Computed values

an N dangling bond (backed by two Si) with added H near the interface of SiO2 on Si3N4 (model 2), 2.9 Å into the amorphous Si3N4 from interface 2 by r2SCAN (remark: one site in one model; shallow levels aren't counted; a lower structure may be missing) → charge state stable throughout the band gap of amorphous Si₃N₄ 0.00 e